Calculated properties

We ran r2SCAN on a Ga atom (bonded to 5 O; 3.69 Å from the defect) at an O vacancy (charge +2; the missing O was bonded to 3 Ga; nearest metals Ga at 1.8 Å, Ga at 1.9 Å, Ga at 3.3 Å, Ga at 3.5 Å and Ga at 3.6 Å) in a-InGaO (In:Ga = 1:5) (remark: such values missed their lab check; a learned potential made the glass; includes a lasting rearrangement of the glass) and found that its NQCC C_Q for Ga-71 is 21.8 MHz and its electric-field-gradient (EFG) asymmetry η is 0.32.
We ran HSE06 on r2SCAN geometries on a Ga atom (bonded to 4 O; 3.21 Å from the defect) at interstitial H (charge -1; as H on metal; nearest metals Zn at 1.6 Å, Ga at 1.8 Å, Ga at 2.7 Å, Ga at 2.8 Å and Ga at 2.8 Å) in a-GaZnO (Ga:Zn = 5:1) (remark: such values missed their lab check; a learned potential made the glass; usually not the lowest form at this charge) and found that its NQCC C_Q for Ga-71 is -11.1 MHz.
We ran r2SCAN with semicore states on a Ga atom (bonded to 4 O at 1.81 to 1.90 Å) (the higher in coupling of 2 such) in a-GaZnO (Ga:Zn = 2:1) (undefected host, quenched structure no. 4) (remark: such values missed their lab check; a learned potential made the glass) and found that its NQCC C_Q for Ga-71 is -13.4 MHz.
When a Ga atom (bonded to 5 O; 3.77 Å from the defect) at an O vacancy holding two H (charge +2; as one H on metal and a hydroxyl; the missing O was bonded to 3 Ga; nearest metals Ga at 1.8 Å, Ga at 1.8 Å, Ga at 2.3 Å, Ga at 2.9 Å and Ga at 3.3 Å) in amorphous Ga2O3 (a-Ga2O3) is calculated with LAK on r2SCAN geometries (remark: such values missed their lab check; a learned potential made the glass), the NQCC C_Q for Ga-71 is -10.6 MHz.
When a Ga atom (bonded to 4 O; 2.97 Å from the defect) at an O vacancy (charge +2; the missing O was bonded to 2 Ga and 1 Zn; nearest metals Zn at 2.0 Å, Ga at 2.4 Å, Ga at 3.0 Å, Zn at 3.5 Å and In at 3.6 Å) in amorphous In-Ga-Zn oxide (In:Ga:Zn = 1:4:1) is calculated with r2SCAN (remark: such values missed their lab check; a learned potential made the glass; the sign means little, as η is near 1), the NQCC C_Q for Ga-71 is 19.8 MHz and the electric-field-gradient (EFG) asymmetry η is 0.98.